Relaxed structures from a DFT study of a Si dangling bond (backed by three Si) near the interface of SiO2 on Si(001)

They can include metastable forms and reference structures, such as a clean host or a free molecule. Learned potentials proposed many of the starting structures, and made any amorphous part.

A reaction's end (H7O86Si166, charge -1), relaxed in r2SCAN:
259
Lattice="12.1738 0 0 0 12.1738 0 -0.3008 0.1299 29.8115" pbc="T T T"
O 0.981 8.344 0.023
O 4.064 1.017 0.093
O 5.99 6.062 0.122
Si 9.368 11.24 0.14
Si 2.436 1.306 0.416
H 2.7 2.834 0.369
Si 2.468 9.011 0.436
O 10.427 10.083 0.506
Si 4.485 5.552 0.635
Si 5.372 1.825 0.672
Si 7.477 6.606 0.691
Si 11.749 7.688 0.652
Si 7.127 10.555 0.664
Si 11.953 3.865 0.801
Si 9.607 3.274 0.912
O 9.871 0.299 1.043
Si 2.308 11.124 1.596
Si 3.525 7.349 1.821
Si 6.147 0.051 1.991
Si 1.059 2.335 2.043
Si 4.754 3.659 1.998
Si 8.41 4.933 2.04
Si 12.11 5.861 1.988
Si 7.217 8.573 1.954
Si 10.935 9.439 1.954
Si 9.648 1.386 2.253
Si 0.568 10.443 3.14
Si 4.146 11.546 3.131
Si 2.886 3.097 3.331
Si 1.773 6.642 3.264
Si 5.325 7.998 3.252
Si 9.056 9.084 3.349
Si 6.59 4.237 3.362
Si 10.246 5.538 3.391
Si 7.819 0.664 3.484
Si 11.529 1.763 3.534
Si 1.126 8.56 4.535
Si 3.548 1.197 4.579
Si 5.983 6.143 4.624
Si 4.748 9.806 4.626
Si 10.846 3.677 4.732
Si 2.363 4.902 4.718
Si 8.454 10.938 4.707
Si 12.117 12.074 4.75
Si 7.188 2.479 4.794
Si 9.653 7.325 4.769
Si 1.774 0.595 6.029
Si 5.324 1.819 6.035
Si 4.195 5.516 6.04
Si 11.528 7.962 6.021
Si 2.93 9.148 5.974
Si 6.587 10.353 6.022
Si 9.035 3.076 6.104
Si 0.517 4.298 6.052
Si 7.789 6.712 6.053
Si 10.266 11.528 6.084
Si 9.66 1.22 7.406
Si 1.137 2.445 7.374
Si 4.769 3.667 7.39
Si 8.41 4.9 7.436
Si -0.075 6.127 7.397
Si 3.563 7.344 7.38
Si 7.196 8.539 7.41
Si 10.876 9.728 7.444
Si 2.353 10.953 7.39
Si 5.984 12.182 7.391
Si 7.818 0.627 8.746
Si 11.486 1.851 8.749
Si 2.948 3.071 8.748
Si 6.583 4.267 8.775
Si 10.264 5.516 8.756
Si 1.75 6.718 8.754
Si 5.381 7.928 8.774
Si 9.031 9.123 8.783
Si 0.529 10.379 8.771
Si 4.166 11.563 8.757
Si -0.082 0.044 10.122
Si 3.555 1.238 10.099
Si 7.225 2.45 10.123
Si 10.89 3.686 10.113
Si 2.365 4.892 10.12
Si 5.974 6.087 10.148
Si 1.121 8.537 10.106
Si 4.78 9.756 10.125
Si 8.429 10.983 10.108
Si 9.629 7.292 10.151
Si 1.738 0.655 11.489
Si 5.383 1.838 11.455
Si 9.055 3.097 11.474
Si 0.559 4.272 11.48
Si 4.158 5.49 11.534
Si 7.805 6.669 11.521
Si 11.473 7.918 11.47
Si 2.944 9.13 11.454
Si 6.603 10.387 11.472
Si 10.253 11.617 11.462
Si 9.675 1.291 12.827
Si -0.04 6.095 12.823
Si 7.18 8.542 12.801
Si 10.826 9.761 12.779
Si 2.325 10.956 12.777
Si 5.988 12.217 12.836
Si 1.179 2.479 12.9
Si 4.8 3.632 12.859
Si 8.438 4.857 12.93
Si 3.524 7.343 12.869
Si 8.984 9.192 14.131
Si 0.493 10.322 14.101
Si 4.133 11.547 14.141
Si 7.823 0.744 14.166
Si 11.489 1.899 14.222
Si 10.348 5.506 14.199
Si 5.366 7.974 14.181
Si 3.043 3.007 14.295
Si 6.571 4.221 14.29
Si 1.728 6.693 14.264
Si 8.363 11.063 15.443
Si -0.105 12.151 15.432
Si 5.972 6.16 15.505
Si 9.715 7.397 15.45
Si 3.584 1.098 15.637
Si 2.503 4.887 15.612
Si 1.044 8.545 15.573
Si 4.766 9.78 15.565
Si 10.919 3.708 15.651
Si 7.149 2.389 15.755
Si 7.938 6.587 16.667
Si 10.271 11.438 16.732
Si 1.769 0.106 16.821
Si 2.822 9.356 16.834
Si 6.436 10.928 16.786
Si 8.885 3.549 16.901
Si 0.681 4.324 16.936
Si 11.243 8.464 16.899
Si 5.536 1.049 17
Si 4.301 5.573 17.033
O 8.284 5.059 17.151
O 10.722 9.958 17.274
O 2.313 10.823 17.343
O 0.405 5.787 17.602
H 4.789 4.356 17.749
H 10.025 0.152 17.901
O 7.841 7.62 17.928
O 1.262 0.773 18.22
O 1.042 3.361 18.21
O 3.059 8.427 18.181
O 6.888 10.164 18.184
O 9.227 3.098 18.443
O 11.344 7.847 18.411
Si 4.139 7.306 18.666
Si 11.712 6.345 18.844
Si 7.026 8.681 18.825
O 10.374 5.464 18.978
O 5.531 8.087 18.976
Si 1.589 2.103 19.06
Si 4.617 1.357 19.198
O 3.202 2.198 19.245
Si 9.672 4.152 19.602
O 4.343 12.03 19.797
O 3.712 6.724 20.145
O 5.637 2.152 20.178
O 0.416 6.322 20.18
O 7.836 8.825 20.213
O 8.406 4.656 20.442
O 0.798 1.993 20.468
O 10.768 3.426 20.503
H 2.138 11.029 20.571
O 6.074 5.745 20.8
Si 3.466 11.412 21.043
O 8.018 1.496 21.073
H 2.416 7.95 21.085
O 8.723 11.165 21.121
O 10.603 0.887 21.156
Si 11.547 2.214 21.201
Si 4.707 6.374 21.401
Si 6.563 2.048 21.501
Si 7.272 4.945 21.531
Si 8.123 9.719 21.532
Si 9.117 0.458 21.655
Si 0.539 6.952 21.66
O 1.718 8.05 21.742
O 4.204 10.124 21.684
O 11.323 7.671 22.044
O 6.729 3.535 22.118
O 3.349 0.39 22.177
O 5.062 7.727 22.199
O 4.009 5.255 22.327
O 6.72 9.851 22.31
O 9.194 9.048 22.515
O 5.873 1.083 22.613
O 0.78 5.69 22.641
Si 5.236 9.286 22.593
O 11.791 2.679 22.729
O 7.781 5.86 22.767
Si 4.349 1.146 23.194
O 3.919 2.697 23.178
O 9.967 4.584 23.2
Si 10.397 8.256 23.218
O 9.021 0.543 23.271
Si 3.882 4.245 23.589
Si 11.003 3.531 23.861
Si 8.96 5.668 23.863
O 9.752 7.053 24.098
Si 1.08 5.329 24.181
O 11.287 9.18 24.209
O 4.991 9.464 24.189
O 2.453 4.507 24.28
O 11.327 0.259 24.403
O 4.273 0.426 24.646
Si 9.872 0.936 24.584
O 10.1 2.529 24.746
O -0.097 4.357 24.742
O 5.055 4.536 24.672
O 1.721 11.983 24.93
O 1.157 6.701 25.012
O 4.841 7.083 25.099
O 8.393 5.133 25.265
Si 5.443 8.54 25.451
O 7.069 8.524 25.606
Si 0.244 12.184 25.563
Si 3.107 0.116 25.733
Si 4.961 5.657 25.842
Si 11.181 9.414 25.822
O 9.137 0.415 25.9
O 9.59 9.444 26.088
O -0.248 10.793 26.272
O 0.338 1.365 26.486
Si 1.129 7.422 26.462
O 2.265 8.574 26.476
O 2.932 1.461 26.622
O 11.87 8.173 26.614
Si 8.08 9.286 26.63
Si 7.764 5.107 26.75
O 3.667 5.327 26.72
O 6.289 5.767 26.743
O 3.325 11.045 26.734
O 7.47 10.776 26.816
O 4.817 8.999 26.872
O 7.492 3.588 27.2
Si 8.322 12.1 27.19
Si 3.324 9.515 27.265
Si 1.585 1.989 27.375
O 1.763 3.615 27.51
O 1.376 6.256 27.571
O 7.333 1.07 27.723
O 8.749 5.92 27.746
Si 2.48 5.062 27.777
O 8.177 8.496 28.033
Si 7.37 2.532 28.411
O 9.339 11.717 28.384
O 1.349 1.264 28.792
Si 8.75 7.176 28.808
O 3.016 9.389 28.844
H -0.094 4.187 29.201
O 3.181 5.245 29.219
H 6.027 10.488 29.237
O 6.011 2.612 29.289
O 8.675 2.798 29.318
O 10.279 7.448 29.332

A reaction's end (H7O86Si166, charge -1), relaxed in r2SCAN:
259
Lattice="12.1738 0 0 0 12.1738 0 -0.3008 0.1299 29.8115" pbc="T T T"
O 0.988 8.316 0.011
O 6.051 6.101 0.129
Si 9.372 11.242 0.141
H 2.154 3.542 0.204
O 3.85 1.269 0.268
H 2.872 3.384 0.342
Si 2.478 8.942 0.414
Si 11.973 3.871 0.499
O 10.423 10.073 0.499
Si 2.255 0.93 0.587
Si 4.544 5.608 0.608
Si 11.759 7.635 0.648
Si 5.302 1.89 0.727
Si 7.533 6.626 0.72
Si 7.128 10.561 0.659
Si 9.649 3.294 0.901
O 9.886 0.294 1.042
Si 2.313 10.97 1.692
Si 3.533 7.337 1.839
Si 12.118 5.751 1.907
Si 10.92 9.398 1.935
Si 6.13 0.065 1.966
Si 1.035 2.444 1.976
Si 4.793 3.744 2.041
Si 7.228 8.591 1.968
Si 8.45 4.937 2.052
Si 9.662 1.403 2.235
Si 1.741 6.601 3.226
Si 0.515 10.394 3.18
Si 4.17 11.547 3.158
Si 2.887 3.115 3.308
Si 5.336 8.002 3.258
Si 6.634 4.279 3.387
Si 10.29 5.548 3.374
Si 9.06 9.086 3.361
Si 7.822 0.674 3.46
Si 11.569 1.756 3.482
Si 1.124 8.513 4.534
Si 3.544 1.216 4.566
Si 5.992 6.161 4.648
Si 4.751 9.795 4.643
Si 10.876 3.67 4.694
Si 2.362 4.903 4.716
Si 8.449 10.949 4.697
Si 12.112 12.082 4.744
Si 7.196 2.481 4.785
Si 9.657 7.314 4.767
Si 1.775 0.596 6.02
Si 5.33 1.824 6.024
Si 0.519 4.295 6.048
Si 4.194 5.519 6.039
Si 11.521 7.955 6.025
Si 2.922 9.137 5.973
Si 6.593 10.357 6.026
Si 9.06 3.074 6.077
Si 7.799 6.724 6.065
Si 10.262 11.536 6.078
Si 9.663 1.226 7.4
Si 1.14 2.445 7.37
Si 4.771 3.668 7.384
Si 8.423 4.894 7.422
Si -0.075 6.121 7.397
Si 3.562 7.342 7.384
Si 7.197 8.544 7.419
Si 10.876 9.732 7.436
Si 2.353 10.952 7.382
Si 5.984 12.188 7.387
Si 7.82 0.631 8.741
Si 11.489 1.852 8.746
Si 2.951 3.07 8.743
Si 6.592 4.265 8.764
Si 10.266 5.514 8.755
Si 1.748 6.717 8.755
Si 5.381 7.929 8.777
Si 9.035 9.128 8.784
Si 0.528 10.384 8.766
Si 4.166 11.563 8.751
Si -0.081 0.047 10.121
Si 3.555 1.238 10.095
Si 7.226 2.452 10.12
Si 10.892 3.686 10.113
Si 2.367 4.89 10.118
Si 5.979 6.084 10.141
Si 9.63 7.292 10.148
Si 1.119 8.54 10.102
Si 4.778 9.759 10.124
Si 8.43 10.988 10.106
Si 1.738 0.657 11.487
Si 5.383 1.839 11.451
Si 9.056 3.098 11.472
Si 0.561 4.272 11.479
Si 4.162 5.489 11.529
Si 7.806 6.67 11.518
Si 11.472 7.92 11.467
Si 2.941 9.133 11.453
Si 6.604 10.391 11.468
Si 10.253 11.62 11.462
Si 9.674 1.294 12.828
Si -0.039 6.096 12.82
Si 7.18 8.544 12.795
Si 10.826 9.763 12.777
Si 2.325 10.958 12.777
Si 5.988 12.219 12.834
Si 1.179 2.48 12.9
Si 4.8 3.632 12.857
Si 8.439 4.857 12.928
Si 3.525 7.343 12.864
Si 8.982 9.194 14.126
Si 0.492 10.325 14.1
Si 4.133 11.552 14.14
Si 7.822 0.747 14.166
Si 11.489 1.902 14.221
Si 10.35 5.506 14.197
Si 5.366 7.977 14.176
Si 3.044 3.01 14.296
Si 6.572 4.221 14.288
Si 1.729 6.695 14.261
Si 9.714 7.399 15.443
Si 8.361 11.065 15.441
Si -0.106 12.155 15.432
Si 5.972 6.162 15.499
Si 3.584 1.101 15.639
Si 2.501 4.89 15.612
Si 1.044 8.547 15.57
Si 4.767 9.783 15.562
Si 10.919 3.709 15.653
Si 7.147 2.391 15.758
Si 7.939 6.59 16.661
Si 10.27 11.441 16.729
Si 1.768 0.111 16.823
Si 2.821 9.361 16.829
Si 6.436 10.93 16.785
Si 8.883 3.553 16.904
Si 0.681 4.325 16.941
Si 11.241 8.466 16.893
Si 5.534 1.049 17.007
Si 4.301 5.578 17.027
O 8.285 5.064 17.149
O 10.722 9.961 17.268
O 2.312 10.827 17.341
O 0.399 5.787 17.606
H 4.79 4.36 17.743
H 10.022 0.153 17.899
O 7.843 7.626 17.92
O 1.263 0.777 18.223
O 1.045 3.364 18.215
O 3.062 8.435 18.176
O 6.89 10.168 18.183
O 9.221 3.104 18.447
O 11.334 7.849 18.404
Si 4.141 7.313 18.658
Si 11.704 6.35 18.844
Si 7.03 8.684 18.821
O 10.367 5.468 18.985
O 5.535 8.089 18.971
Si 1.59 2.105 19.066
Si 4.614 1.352 19.211
O 3.203 2.199 19.256
Si 9.669 4.154 19.608
O 4.33 12.028 19.812
O 3.714 6.731 20.136
O 5.638 2.136 20.196
O 0.408 6.338 20.179
O 7.843 8.825 20.207
O 0.798 1.995 20.476
O 10.77 3.427 20.503
O 8.407 4.653 20.457
H 2.123 11.036 20.586
O 6.074 5.737 20.8
O 8.018 1.488 21.099
H 2.401 7.961 21.1
O 8.731 11.16 21.129
Si 3.457 11.401 21.055
O 10.604 0.886 21.156
Si 11.545 2.215 21.205
Si 4.705 6.371 21.389
Si 6.561 2.039 21.521
Si 7.269 4.941 21.542
Si 8.121 9.716 21.53
Si 9.124 0.452 21.668
Si 0.525 6.949 21.667
O 4.188 10.096 21.671
O 1.709 8.042 21.764
O 6.724 3.53 22.127
O 11.309 7.664 22.06
O 3.355 0.353 22.215
O 5.067 7.717 22.197
O 3.989 5.251 22.3
O 6.71 9.856 22.291
O 9.177 9.038 22.525
O 5.872 1.077 22.639
O 0.759 5.674 22.632
Si 5.232 9.278 22.583
O 11.776 2.676 22.737
O 7.769 5.857 22.781
O 3.908 2.69 23.146
Si 4.346 1.142 23.214
O 9.959 4.591 23.212
Si 10.382 8.252 23.233
O 9.043 0.529 23.284
Si 3.871 4.237 23.558
Si 10.992 3.533 23.868
Si 8.946 5.665 23.881
O 9.735 7.053 24.119
Si 1.073 5.318 24.17
O 11.274 9.187 24.215
O 4.997 9.466 24.182
O 2.442 4.489 24.251
O 11.328 0.284 24.469
Si 9.863 0.946 24.61
O 5.058 4.53 24.626
O 4.263 0.472 24.69
O -0.1 4.351 24.748
O 10.083 2.54 24.756
O 1.156 6.696 24.993
O 1.72 12.016 24.98
O 4.86 7.078 25.06
O 8.377 5.117 25.279
Si 5.455 8.531 25.434
O 7.079 8.525 25.598
Si 0.244 12.198 25.624
Si 3.109 0.125 25.781
Si 4.955 5.647 25.798
Si 11.18 9.417 25.83
O 9.097 0.439 25.913
O 9.591 9.459 26.102
O -0.239 10.787 26.298
Si 1.124 7.41 26.446
O 2.264 8.56 26.469
O 0.348 1.357 26.579
O 3.629 5.313 26.623
O 11.869 8.165 26.605
Si 8.079 9.287 26.634
O 2.939 1.419 26.742
O 6.259 5.75 26.732
O 3.343 11.021 26.737
Si 7.736 5.089 26.763
O 7.458 10.772 26.825
O 4.821 8.967 26.862
O 7.446 3.575 27.224
Si 8.294 12.106 27.205
Si 3.332 9.489 27.253
Si 1.592 1.974 27.477
O 1.819 3.597 27.584
O 1.373 6.243 27.551
O 7.29 1.056 27.754
Si 2.505 5.08 27.752
O 8.715 5.908 27.758
O 8.176 8.489 28.031
Si 7.293 2.522 28.439
O 9.33 11.723 28.383
Si 8.764 7.174 28.807
O 3.024 9.374 28.837
O 1.32 1.253 28.899
O 3.311 5.379 29.121
H 6.035 10.47 29.231
O 5.885 2.579 29.256
O 10.3 7.446 29.301
O 8.558 2.791 29.387

A reaction's end (H7O86Si166, charge -1), relaxed in r2SCAN:
259
Lattice="12.1738 0 0 0 12.1738 0 -0.3008 0.1299 29.8115" pbc="T T T"
O 0.965 8.333 0
Si 9.365 11.303 0.125
O 3.821 1.403 0.218
Si 2.449 8.954 0.421
Si 7.316 6.576 0.541
O 10.471 10.205 0.529
Si 2.269 0.944 0.551
Si 4.39 5.577 0.613
Si 11.698 7.69 0.602
Si 7.133 10.574 0.644
Si 5.299 1.947 0.707
Si 11.934 3.939 0.737
Si 9.576 3.397 0.895
O 9.817 0.433 0.953
H 9.275 6.589 1.397
Si 2.324 10.994 1.69
Si 6.128 0.097 1.931
Si 8.496 5.179 1.942
Si 3.488 7.349 1.853
Si 7.217 8.546 1.874
Si 10.908 9.434 1.926
Si 1.132 2.459 1.961
Si 12.076 5.895 1.992
Si 4.859 3.783 2.059
Si 9.642 1.48 2.207
Si 4.186 11.567 3.149
Si 5.345 8.008 3.217
Si 0.522 10.402 3.179
Si 2.956 3.158 3.308
Si 6.737 4.309 3.347
Si 1.742 6.645 3.272
Si 9.028 9.065 3.302
Si 7.82 0.703 3.444
Si 11.587 1.783 3.444
Si 10.286 5.476 3.451
Si 3.563 1.231 4.562
Si 6.013 6.162 4.614
Si 1.131 8.547 4.564
Si 4.765 9.796 4.618
Si 2.374 4.918 4.725
Si 9.67 7.32 4.745
Si 8.454 10.946 4.654
Si -0.044 12.108 4.718
Si 7.212 2.509 4.779
Si 10.919 3.641 4.76
Si 1.789 0.612 6.012
Si 5.352 1.838 6.02
Si 4.223 5.532 6.025
Si 7.812 6.731 6.047
Si 11.519 7.971 6.024
Si 2.946 9.153 5.974
Si 6.605 10.368 6.004
Si 10.266 11.55 6.043
Si 9.069 3.059 6.094
Si 0.559 4.287 6.081
Si 9.671 1.216 7.405
Si 1.171 2.443 7.394
Si 4.786 3.678 7.379
Si 8.438 4.903 7.412
Si -0.064 6.133 7.394
Si 3.582 7.348 7.376
Si 7.215 8.555 7.401
Si 10.885 9.755 7.424
Si 2.368 10.966 7.377
Si 5.993 12.191 7.377
Si 7.826 0.627 8.741
Si 11.502 1.85 8.747
Si 1.764 6.725 8.748
Si 4.181 11.569 8.749
Si 2.98 3.071 8.755
Si 6.609 4.27 8.758
Si 10.278 5.518 8.751
Si 5.4 7.936 8.767
Si 9.046 9.142 8.774
Si 0.54 10.393 8.758
Si -0.067 0.049 10.123
Si 3.578 1.239 10.103
Si 7.239 2.454 10.115
Si 10.903 3.688 10.109
Si 2.38 4.897 10.115
Si 5.994 6.09 10.134
Si 9.643 7.302 10.137
Si 1.132 8.546 10.095
Si 4.79 9.76 10.119
Si 8.436 10.989 10.109
Si 2.955 9.134 11.449
Si 1.754 0.658 11.487
Si 5.403 1.84 11.457
Si 9.067 3.099 11.47
Si 0.573 4.274 11.475
Si 4.176 5.493 11.524
Si 7.82 6.676 11.512
Si 11.484 7.924 11.46
Si 6.612 10.39 11.471
Si 10.263 11.62 11.46
Si 9.684 1.293 12.826
Si -0.031 6.099 12.815
Si 7.189 8.543 12.798
Si 10.835 9.762 12.775
Si 2.338 10.958 12.776
Si 6.001 12.218 12.84
Si 1.191 2.481 12.897
Si 4.811 3.635 12.856
Si 8.449 4.861 12.924
Si 3.536 7.344 12.862
Si 8.992 9.194 14.128
Si 0.503 10.321 14.096
Si 4.143 11.549 14.143
Si 7.835 0.744 14.17
Si 11.5 1.899 14.216
Si 10.358 5.51 14.194
Si 5.375 7.975 14.179
Si 3.054 3.009 14.294
Si 6.581 4.224 14.288
Si 1.739 6.693 14.259
Si 9.72 7.399 15.448
Si 8.371 11.062 15.448
Si -0.097 12.151 15.426
Si 5.977 6.16 15.506
Si 3.592 1.099 15.64
Si 10.925 3.708 15.643
Si 2.506 4.886 15.612
Si 1.053 8.543 15.569
Si 4.774 9.779 15.565
Si 7.154 2.39 15.757
Si 7.944 6.589 16.667
Si 10.283 11.438 16.73
Si 1.775 0.102 16.819
Si 2.829 9.352 16.835
Si 6.442 10.926 16.789
Si 8.892 3.551 16.897
Si 0.682 4.319 16.934
Si 11.252 8.463 16.897
Si 5.541 1.048 17.011
Si 4.304 5.568 17.032
O 8.294 5.062 17.15
O 10.738 9.959 17.272
O 2.322 10.821 17.343
O 0.397 5.78 17.602
H 4.794 4.346 17.741
H 10.04 0.153 17.899
O 7.843 7.62 17.931
O 1.259 0.765 18.216
O 1.039 3.355 18.208
O 3.061 8.42 18.182
O 6.886 10.159 18.189
O 9.237 3.1 18.438
O 11.348 7.846 18.409
Si 4.137 7.296 18.671
Si 11.711 6.343 18.845
Si 7.022 8.676 18.829
O 10.369 5.471 18.994
O 5.529 8.077 18.979
Si 1.582 2.095 19.059
Si 4.61 1.351 19.212
O 3.194 2.19 19.25
Si 9.669 4.151 19.603
O 4.337 12.025 19.816
O 5.615 2.15 20.206
O 0.423 6.321 20.176
O 3.71 6.715 20.152
O 7.821 8.819 20.223
O 8.394 4.64 20.439
O 0.786 1.982 20.465
O 10.764 3.425 20.507
H 2.136 11.023 20.594
O 6.063 5.724 20.803
O 10.586 0.882 21.145
O 7.996 1.48 21.076
H 2.41 7.954 21.097
O 8.711 11.154 21.134
Si 3.465 11.404 21.063
Si 11.536 2.205 21.198
Si 4.702 6.36 21.409
Si 6.549 2.039 21.522
Si 7.267 4.933 21.534
Si 8.115 9.706 21.544
Si 9.104 0.451 21.656
Si 0.54 6.934 21.663
O 4.205 10.113 21.698
O 1.713 8.04 21.756
O 6.729 3.526 22.135
O 11.32 7.638 22.056
O 3.346 0.375 22.205
O 5.064 7.711 22.206
O 6.719 9.834 22.337
O 4.01 5.25 22.352
O 9.196 9.031 22.511
O 5.862 1.081 22.644
O 0.794 5.662 22.629
Si 5.231 9.269 22.608
O 11.776 2.66 22.73
O 7.776 5.856 22.763
Si 4.336 1.144 23.222
O 3.905 2.696 23.197
O 9.96 4.578 23.196
Si 10.392 8.237 23.223
O 9.016 0.55 23.269
Si 3.878 4.243 23.617
Si 10.993 3.523 23.857
Si 8.949 5.657 23.865
O 9.741 7.04 24.107
Si 1.074 5.318 24.177
O 11.281 9.163 24.213
O 4.967 9.43 24.203
O 2.451 4.509 24.313
O 11.294 0.246 24.446
Si 9.844 0.942 24.595
O 4.242 0.442 24.683
O -0.102 4.345 24.736
O 5.036 4.52 24.718
O 10.093 2.531 24.754
O 1.137 6.699 24.994
O 1.691 11.992 24.951
O 4.785 7.056 25.154
O 8.375 5.113 25.259
Si 5.423 8.51 25.468
O 7.048 8.509 25.605
Si 0.213 12.158 25.597
Si 11.159 9.386 25.826
Si 3.077 12.271 25.76
O 9.067 0.447 25.895
Si 4.941 5.631 25.9
O 9.568 9.436 26.077
O -0.259 10.756 26.289
Si 1.105 7.387 26.458
O 2.255 8.524 26.506
O 0.304 1.309 26.561
O 11.852 8.143 26.61
Si 8.059 9.277 26.631
O 2.9 1.394 26.72
O 3.292 11.004 26.731
Si 7.762 5.099 26.754
O 3.682 5.259 26.822
O 6.293 5.775 26.757
O 7.447 10.772 26.809
O 4.81 8.986 26.891
O 7.453 3.576 27.183
Si 8.283 12.105 27.192
Si 3.312 9.48 27.272
Si 1.546 1.924 27.451
O 1.347 6.199 27.544
O 1.719 3.546 27.564
O 8.768 5.907 27.731
O 7.304 1.065 27.772
Si 2.43 5.001 27.81
O 8.155 8.489 28.027
Si 7.301 2.55 28.418
O 9.332 11.717 28.355
Si 8.742 7.166 28.812
O 1.278 1.22 28.885
O 3.009 9.387 28.856
H -0.112 4.292 29.145
O 5.898 2.619 29.24
O 10.321 7.503 29.191
H 6.055 10.527 29.198
O 3.014 5.126 29.311
O 8.569 2.877 29.353
O 5.467 6.323 29.755
